{"compound": "As dangling bond backed by one As atom, one Ga atom and one In atom near the Al2O3 interface with the As-terminated (001) face of In0.5Ga0.5As", "system": "1.4 Å into the In0.5Ga0.5As from interface 2, the lower As-terminated (001) face of In0.5Ga0.5As against Al2O3, total charge -1, reaction: As-H + H in a bond of the channel → bare As + H2", "method": "HSE", "remark": "one path at one site in one model; the bonds that change differ from those named; not checked against measurements", "energy of the initial state relative to the neutral dangling bond alone, H2 in the gas and an electron at the conduction edge of In0.5Ga0.5As [eV]": -0.35, "energy of the transition state relative to the neutral dangling bond alone, H2 in the gas and an electron at the conduction edge of In0.5Ga0.5As [eV]": 1.01, "energy of the final state relative to the neutral dangling bond alone, H2 in the gas and an electron at the conduction edge of In0.5Ga0.5As [eV]": -0.26}
{"compound": "non-crystalline InGaZnO4 formed by cooling at 3 kelvin per picosecond", "system": "O atom (bonded to 3 Ga; 3.84 Å from the defect) at interstitial H (charge +1; as a hydroxyl; nearest metals Ga at 2.3 Å, Ga at 2.4 Å, In at 2.6 Å, Ga at 3.0 Å and Ga at 3.0 Å)", "method": "HSE06 on r2SCAN geometries", "remark": "such values missed their lab check; a learned potential made the glass", "¹⁷O quadrupole coupling C_Q (eQV_zz/h) [MHz]": 4.94}
{"compound": "gas-phase reaction Hf(iPr)(OMe)3 → HfH(OMe)3 + propene", "method": "PBE0-D3(BJ)", "absolute value of the TS imaginary frequency [1/cm]": 404, "r‡(C···H), breaking [angstrom]": 1.717, "r‡(Hf···C), breaking [angstrom]": 2.496, "TS Hf-H bond distance (bond being made) [angstrom]": 1.905}
{"compound": "RuAl6(s) formation via RuH2(PF3)4(g) + 6 Al(C2H5)3(g) → RuAl6(s) + 4 PF3(g) + 18 C2H4(g) + 10 H2(g)", "method": "r2SCAN+rVV10//rev-vdW-DF2", "remark": "this method missed its lab check, putting depositions too far uphill", "ZPE-uncorrected reaction energy (electronic energies only) [eV]": 18.62, "Gibbs free energy of reaction at 200 °C and 1 bar partial pressure of each gas [eV]": 0.20, "Gibbs free energy of reaction at 300 °C and 1 bar partial pressure of each gas [eV]": -3.05, "Gibbs free energy of reaction at 400 °C and 1 bar partial pressure of each gas [eV]": -6.26}